Computed values

| crystal | system | theory | remark | result |
|---|---|---|---|---|
| the reaction CCCCO* → CCC* + CO* on Ru(10-11) | - | harmonic transition-state theory on r2SCAN+rVV10//rev-vdW-DF2 | the same calculation in rev-vdW-DF2 missed its lab check on barriers | base-10 logarithm of the forward reaction rate constant in s⁻¹ at 200 °C 9.5; base-10 logarithm of the forward reaction rate constant in s⁻¹ at 300 °C 10.2; base-10 logarithm of the forward reaction rate constant in s⁻¹ at 400 °C 10.7; log10 of the reverse rate constant in s⁻¹ at 300 °C, per site at unit coverages 1.0 |
| MoOCl4* → MoCl4* + O* on Mo(110) precovered with 7.1 CH3/nm² | supercell area of 1.12 nm² | harmonic transition-state theory on rev-vdW-DF2 | this method missed its lab check on clean surfaces' barriers; the layer rearranges into a higher form than its reference, and a lower one may exist; the barrier may be too high, as the path starts above the reactants' lowest state; may be too fast, as any rise to the separated fragments isn't counted | base-10 logarithm of the forward reaction rate constant in s⁻¹ at 200 °C 3.9; base-10 logarithm of the forward reaction rate constant in s⁻¹ at 300 °C 5.4; base-10 logarithm of the forward reaction rate constant in s⁻¹ at 400 °C 6.5 |